r2SCAN meta-GGA gives an O atom (bonded to 3 Ga at 1.86 to 2.02 Å) in Ga2O3 in the amorphous phase (defect-free, quenched sample 8) (remark: such values missed their lab check; a learned potential made the glass) an electric quadrupole coupling constant C_Q of the O-17 nucleus of 4.91 MHz and a η (EFG) of 0.43.